At the SevenNet-l3i5 (machine-learned potential) level, monoclinic Al2Ga3InP6 [Pm] (+1% uniaxial strain along [010]) shows an E_strain of 0.699 meV per atom and a σ (uniaxial, tension positive) of 1.022 GPa.
According to rev-vdW-DF2, rhombohedral In2S3 [R-3c] (-1% biaxial strain in the (10-10) plane) has an E_strain of 1.395 meV per atom and a ⟨σ_∥⟩ (tension positive) of -0.982 GPa.
According to HSE03, Sn2GeSiO8 [Cmm2] has a computed band gap of 3.06 eV.
At the PBE level, rhombohedral Mg2RbBO3F2 [R32] shows a D_calc of 2.378 g/cc, a mean nearest-neighbor separation of 1.785 Å, a cell parameter a of 4.944 Å, a cell length c of 22.84 Å and an average of the 4 shortest interatomic distances from the Mg site of 1.939 Å.
At the PET-OMat-S (machine-learned potential) level, rhombohedral NbLiTeO6 [R3] shows a lowest optical-branch frequency at the BZ center (negative for an imaginary mode) of 159.1 cm^-1.
At the PBE level, rhombohedral AlAg [R-3m] shows a cell parameter a of 2.966 Å, a cell length c of 13.36 Å, a D_calc of 6.599 g/cc, a mean nearest-neighbor separation of 2.809 Å, a shortest Ag–neighbor distance in the first coordination shell of 2.809 Å and a longest Ag–neighbour distance in the first coordination sphere of 2.966 Å.
According to PET-MAD-S 1.6+D3(BJ) (machine-learned potential), tetragonal ordered Sn0.5Ge0.5O2 [P-421m] has a bulk modulus B of 221 GPa.
At the PET-OMat-S (machine-learned potential) level, Ti2TaPd3Ge3 [Amm2] (-1.5% biaxial strain in the (100) plane) shows an E_strain of 2.221 meV per atom and a ⟨σ_∥⟩ (tension positive) of -1.275 GPa.